formula	system	method	remark	equilibrium charge state for any Fermi level position in the Ge gap [e]
threefold-coordinated Ge defect (bonded to three Ge) to which H is added, near the interface of GeO2 on (001)-oriented Ge	Ge side of interface 2, d = 1.4 Å	HISS	one site in one model; shallow levels aren't counted; a lower structure may be missing	0.00